triclinic In₅SnSb₂AsTe (#1), +3% biaxial strain in the (001) plane
functional: r2SCAN
ΔE vs. the undeformed cell: 12.56 meV per atom
avg. in-plane stress (+ = tension): 1.943 GPa

hexagonal Ti₂Sn (#194), -1.2% biaxial strain in the (10-10) plane
functional: HSE06
ΔE vs. the undeformed cell: 4.266 meV per atom
avg. in-plane stress (+ = tension): -3.312 GPa

monoclinic CuAgGeS₃ (#8), -2.25% biaxial strain in the (001) plane, other dimensions held
functional: PBEsol
ΔE vs. the undeformed cell: 10.90 meV per atom
avg. in-plane stress (+ = tension): -3.975 GPa

Sb2Te3 (R-3c), -1% uniaxial strain along [1-100]
functional: r2SCAN
ΔE vs. the undeformed cell: -15.79 meV per atom
tension-positive uniaxial stress: 0.343 GPa

B2PAs (P3m1), -1.2% biaxial strain in the (0001) plane
functional: PET-OMat-S (machine-learned potential)
ΔE vs. the undeformed cell: 4.627 meV per atom
avg. in-plane stress (+ = tension): -4.925 GPa

tetragonal Co₂Pt₃Ni₂ (#107), +2.4% uniaxial strain along [110]
functional: SevenNet-0 (machine-learned potential)
ΔE vs. the undeformed cell: 2.513 meV per atom
tension-positive uniaxial stress: 2.664 GPa

orthorhombic Ga₄BPAs₄ (#44), +2% biaxial strain in the (100) plane, other dimensions held
functional: PET-OMAD-S (machine-learned potential)
ΔE vs. the undeformed cell: 9.040 meV per atom
avg. in-plane stress (+ = tension): 3.462 GPa

tetragonal CoIn₃ (#136), +0.8% biaxial strain in the (100) plane
functional: PET-MAD-S 1.6 (machine-learned potential)
ΔE vs. the undeformed cell: 0.982 meV per atom
avg. in-plane stress (+ = tension): 0.950 GPa

tetragonal cesium superoxide, +1.2% biaxial strain in the (001) plane
functional: PET-OMat-S (machine-learned potential)
ΔE vs. the undeformed cell: 1.095 meV per atom
avg. in-plane stress (+ = tension): 0.557 GPa

monoclinic SnSi₄Ge₄C (#8), +1.5% biaxial strain in the (100) plane
functional: PET-OMat-S (machine-learned potential)
ΔE vs. the undeformed cell: 4.416 meV per atom
avg. in-plane stress (+ = tension): 2.266 GPa

orthorhombic VPd₃ (#69), +2% biaxial strain in the (001) plane, other dimensions held
functional: MEAM (force field)
ΔE vs. the undeformed cell: 14.93 meV per atom
avg. in-plane stress (+ = tension): 7.839 GPa

Co3Pd5 (P4/mmm), +1.5% biaxial strain in the (001) plane
functional: MEAM (force field)
ΔE vs. the undeformed cell: 6.264 meV per atom
avg. in-plane stress (+ = tension): 4.817 GPa

cubic IrBiS (#198), -1.2% uniaxial strain along [001]
functional: PBEsol
ΔE vs. the undeformed cell: 2.139 meV per atom
tension-positive uniaxial stress: -2.979 GPa

hexagonal BaCuSb (#194), +1.5% biaxial strain in the (10-10) plane
functional: CHGNet 0.3.0+D3(BJ) (machine-learned potential)
ΔE vs. the undeformed cell: 1.600 meV per atom
avg. in-plane stress (+ = tension): 0.649 GPa

trigonal Hg₅ZnS₂Te₄ (#156), +1% uniaxial strain along [1-100]
functional: PET-OMat-S (machine-learned potential)
ΔE vs. the undeformed cell: 0.445 meV per atom
tension-positive uniaxial stress: 0.417 GPa

gray As (R-3m), +2% uniaxial strain along [1-100], other dimensions held
functional: PET-OMAD-S+D3(BJ) (machine-learned potential)
remark: doubtful: it relaxed to a cell whose proportions differ from the given one's by over 8%
ΔE vs. the undeformed cell: 3.368 meV per atom
tension-positive uniaxial stress: 2.641 GPa

rhombohedral La₂PdCuO₆ (#148), +1% biaxial strain in the (0001) plane
functional: MACE-MPA-0 (machine-learned potential)
ΔE vs. the undeformed cell: 1.881 meV per atom
avg. in-plane stress (+ = tension): 2.393 GPa

tetragonal Pt₅Ni₄Co (#123), +5.4% shear strain between [110] and [001]
functional: PET-OMat-S (machine-learned potential)
ΔE vs. the undeformed cell: 13.63 meV per atom
tangential stress: 6.105 GPa

trigonal InGeP (#156), +1.5% biaxial strain in the (0001) plane, other dimensions held
functional: SG4
ΔE vs. the undeformed cell: 4.829 meV per atom
avg. in-plane stress (+ = tension): 2.179 GPa

rhombohedral MgZn₆S₆Se (#160), +1% biaxial strain in the (0001) plane
functional: PET-OMat-S+D3(BJ) (machine-learned potential)
ΔE vs. the undeformed cell: 1.829 meV per atom
avg. in-plane stress (+ = tension): 1.406 GPa

InAl4As4Sb (R3m), +1% biaxial strain in the (0001) plane, other dimensions held
functional: GFN1-xTB (tight binding)
ΔE vs. the undeformed cell: 1.975 meV per atom
avg. in-plane stress (+ = tension): 1.355 GPa

L12 Ni₃Fe, +4.5% biaxial strain in the (111) plane, other dimensions held
functional: MACE-MPA-0 (machine-learned potential)
ΔE vs. the undeformed cell: 60.96 meV per atom
avg. in-plane stress (+ = tension): 17.17 GPa

KRb3Li4Te4 (I4mm), -1% biaxial strain in the (001) plane
functional: PBEsol
ΔE vs. the undeformed cell: 0.678 meV per atom
avg. in-plane stress (+ = tension): -0.361 GPa

CoPt7 (Fm-3m), -2% biaxial strain in the (001) plane
functional: SevenNet-0 (machine-learned potential)
ΔE vs. the undeformed cell: 5.955 meV per atom
avg. in-plane stress (+ = tension): -3.291 GPa

γ′-Ni3Al (Pm-3m), +1% biaxial strain in the (001) plane
functional: EAM (force field)
ΔE vs. the undeformed cell: 1.010 meV per atom
avg. in-plane stress (+ = tension): 1.233 GPa

rhombohedral W₂CoAl₃ (#166), +3% biaxial strain in the (0001) plane
functional: PET-OMAD-S (machine-learned potential)
ΔE vs. the undeformed cell: 32.17 meV per atom
avg. in-plane stress (+ = tension): 13.36 GPa

VTi5C6 (C2/m), +1.5% biaxial strain in the (100) plane
functional: MACE-MPA-0 (machine-learned potential)
ΔE vs. the undeformed cell: 7.808 meV per atom
avg. in-plane stress (+ = tension): 8.214 GPa

monoclinic Ba₄SnGeBi₄ (#8), +1.2% biaxial strain in the (010) plane
functional: PBEsol
ΔE vs. the undeformed cell: 1.597 meV per atom
avg. in-plane stress (+ = tension): 0.625 GPa

orthorhombic LaPtPd₂Ga₂ (#65), -3.6% biaxial strain in the (010) plane, other dimensions held
functional: PET-OMat-S (machine-learned potential)
ΔE vs. the undeformed cell: 46.26 meV per atom
avg. in-plane stress (+ = tension): -12.13 GPa

hexagonal CaAuAs (#187), -1.2% uniaxial strain along [1-100]
functional: MACE-MPA-0 (machine-learned potential)
ΔE vs. the undeformed cell: 0.952 meV per atom
tension-positive uniaxial stress: -1.111 GPa

perovskite potassium zinc fluoride, +2.4% biaxial strain in the (110) plane, other dimensions held
functional: PBEsol
ΔE vs. the undeformed cell: 6.987 meV per atom
avg. in-plane stress (+ = tension): 3.909 GPa

tetragonal IrCoAl₂ (#123), +2% biaxial strain in the (001) plane
functional: r2SCAN
remark: doubtful
ΔE vs. the undeformed cell: 12.23 meV per atom